Computed values

We ran LAK on r2SCAN geometries on an O atom (bonded to 2 In and 1 Ga; 3.80 Å from the defect) at an O vacancy (charge +2; the missing O was bonded to 1 Ga and 2 Zn; nearest metals Zn at 2.2 Å, Ga at 2.7 Å, Zn at 2.8 Å, Zn at 3.0 Å and Ga at 3.5 Å) in melt-quenched amorphous InGaZnO4 (quench rate 3 K/ps) (remark: such values missed their lab check; a learned potential made the glass; includes a lasting rearrangement of the glass) and found that its quadrupole coupling C_Q of ¹⁷O is 4.88 MHz.
When H_i defect in amorphous In-Ti oxide, cation ratio In:Ti = 5:1 (over 17 sampled electron-trap-capable sites, EC − EF = 0 eV) is calculated with HSE06 (relaxed in HSE06) (remark: a learned potential made the glass; not checked against measurements; single trapped electrons weren't searched, and may be lower in hybrids), the share of sites whose stable charge is +1 is 100 %.
We ran rev-vdW-DF2 on the reaction Ir(Me-amd)(CO)2* → Ir(Me-amd)(CO)* + CO* on Ir(111) precovered with 7.4 Si per nm² (1.61 nm² cell, Me-amd: N,N'-dimethylacetamidinate) (remark: this method missed its lab check on clean surfaces' barriers; the surface itself rearranges; the barrier may be far too high, as the path may not begin at the reactant's lowest pose) and found that its activation barrier from the adsorbed reactant is 1.81 eV.
We ran DFT-HSE06 on substitutional sodium on the aluminum site in monoclinic indium aluminum nitride (InAl7N8) (space group Cm, no. 8) (ordered compound, not a random alloy, Wyckoff site 2a, 4 × N at d_avg = 1.91 Å, Δμi = 0 for every element i (relative to the pure element)) (remark: not checked against measurements) and found that its formation energy with Fermi level in mid gap is 5.66 eV, its most stable charge with Fermi level in mid gap is -2 e, its formation energy with Fermi level at valence band top (charge +1) is 6.91 eV, its formation energy with Fermi level at valence band top (charge 0) is 7.42 eV, its formation energy with Fermi level at valence band top (charge -1) is 8.52 eV and its formation energy with Fermi level at valence band top (charge -2) is 10.20 eV.
When the band of the Si-Cl stretch of Cl bonded to Si (one mode per cell) at the reacting site after the step SiH3Cl(g) → SiH2Cl* + H* (at the two atoms of one dimer (bare Si and bare Ge)) on pristine Si(001)(2×1) (2.4 nm² supercell) is calculated with r2SCAN+rVV10 (remark: the product may have lower forms), the harmonic wavenumber is 522 cm-1 and the harmonic wavenumber with D in place of H is 512 cm-1.
We ran DD-r2SCAN + one-dimensional multiphonon theory with HSE06 coupling on substitutional niobium on the hafnium site neighboring an interstitial hydrogen atom in monoclinic hafnia (total magnetic moment 0 μB for q = 0 and 1 μB for q = -1) (remark: from an extrapolated curve; such values missed their lab check badly, and real capture can be far faster) and found that its direct multiphonon capture cross-section at 300 K (electron capture at charge 0) is 3.1e-17 cm².
We ran r2SCAN ΔSCF on substitutional fluorine on the oxygen site neighboring a silicon antisite on the hafnium site in zircon-type hafnium silicate (charge -1, atom: Si with 3 O at 1.83 to 1.96 Å, part of the defect) (remark: such values missed their lab check; the frozen core may make Si's shifts 10 to 20% too large) and found that its core-level Si 2p binding-energy shift (relative to the perfect crystal) is -1.60 eV, its initial-state part of the Si 2p shift (relative to the perfect crystal) is -1.66 eV and its final-state (screening) part of the Si 2p shift (relative to the perfect crystal) is 0.06 eV.
When a single interstitial Ni atom in a-La2Si2O7 (defect charge +2, EF at mid-gap, mean over cells (lowest-energy site in each)) is calculated with HSE06 on r2SCAN geometries (remark: not checked against measurements; a learned potential made the glass; the glass settled further in some cells), the solution energy (against a free Ni atom) is -3.04 eV.
When the gas-phase protolysis WH2Cp2 + H2O2 → WH(OOH)Cp2 + H2 is calculated with PBE0-D3(BJ)//ωB97X-D3(BJ) (remark: the same calculation in ωB97M-V missed its lab check on activation energies), the activation enthalpy at 298 K (from separated reactants, singlet path) is 195.6 kJ/mol.
When a bilayer of GaSe-type GaInS2 (S-Ga-In-S from the bottom) on SnSe2 with its upper layer shifted 1/6 of the cell's long diagonal from AbC CbbC stacking (sites lettered from the bottom, anions in capitals, strained to a common lattice, AbC AccA is at 1/3) is calculated with r2SCAN+rVV10 (remark: not checked against measurements), the energy relative to AbC AccA stacking is 44.19 meV per unit cell, the interlayer spacing between the facing atomic planes is 3.543 Å and the electrostatic potential step (vacuum above minus below) is -302.7 mV.
When an O atom (bonded to 2 Ga and 1 Zn; 3.46 Å from the defect) at an O vacancy (charge +2; the missing O was bonded to 2 Ga and 1 Zn; nearest metals Ga at 1.7 Å, Ga at 2.0 Å, Zn at 2.3 Å, Ga at 2.6 Å and Ga at 2.7 Å) in amorphous Ga-Zn-O with Ga:Zn = 1:1 is calculated with HSE06 on r2SCAN geometries (remark: such values missed their lab check; a learned potential made the glass), the quadrupole coupling C_Q of ¹⁷O is -3.66 MHz.
We ran r2SCAN on HSE06 geometries on substitutional boron on the gallium site neighboring substitutional iron on the gallium site in gallium nitride (charge +1, spin 3, about C1 symmetry, nucleus: N with 3 Ga at 1.93 Å, 3.83 Å from the atom with the most spin) (remark: a state with opposed spins is lower; not HSE06's ground state) and found that its quadrupole coupling eQVzz/h of ¹⁴N is 4.14 MHz and its net spin on the atom (in its Voronoi cell) is 0.778 electrons.